Computed values

compound; symmetry; case; functional; electronic DOS in a window of about ±0.4 eV centered on the Fermi energy [states/eV per atom]
SrCaPt₈B₂; P6/mmm; -; HISS+SOC; 0.311
Mg₂Pt₄AlSi₃; P4̄m2; Si_Mg×, 40-atom cell; DFT-r2SCAN; 0.377